{"formula": "Hf2ZrC3", "sg": "Cmcm, orthorhombic", "xc": "DFT-PBE", "density [g/cm³]": 10.54, "mean distance to the nearest neighbour [Å]": 2.324, "lattice constant a [Å]": 4.668, "lattice constant b [Å]": 14.00, "lattice constant c [Å]": 4.668}
{"formula": "Ti2PtAu", "sg": "P4/mmm, tetragonal", "case": "fixed Ti2PtCu cell", "xc": "DFT-PBE", "density of states within about 0.2 eV of the Fermi level [states/eV per atom]": 1.312}
{"formula": "Nb3WO8", "sg": "Immm, orthorhombic", "xc": "DFT-PBEsol", "lattice constant a [Å]": 5.660, "lattice constant b [Å]": 6.967, "lattice constant c [Å]": 6.990, "density [g/cm³]": 7.116, "mean distance to the nearest neighbour [Å]": 1.998, "shortest distance from Nb to its first shell of neighbours [Å]": 1.995}
{"formula": "Pb3Sn", "sg": "P-4m2, tetragonal", "xc": "PET-MAD-S 1.6 (machine-learned potential)", "bulk modulus [GPa]": 34}
{"formula": "Ruddlesden-Popper Ba2SnO4", "sg": "I4/mmm, tetragonal", "case": "(001) plane strained biaxially by -3.6%", "xc": "CHGNet 0.3.0+D3(BJ) (machine-learned potential)", "lowest optical phonon at the zone centre (negative if imaginary) [cm⁻¹]": 62.49}
{"formula": "Fe2PtPdNi8", "sg": "Pm, monoclinic", "xc": "DFT-PBE", "density of states within about 0.4 eV of the Fermi level [states/eV per atom]": 1.086, "spin polarisation near the Fermi level [%]": -55.79, "largest spin moment on one atom [μB]": 2.951}
{"formula": "cubic perovskite CaHfO3", "sg": "Pm-3m, cubic", "xc": "DFT-PBE", "formation energy [eV/atom]": -3.30, "experiment": "CaHfO3 (Pnma): formation enthalpy = -433 kcal/mol, or -3.755 eV/atom (298 K)"}
{"formula": "Cd2Mn2SeTe3", "sg": "P3m1", "xc": "WC", "magnetic moment [μB/atom]": 1.21}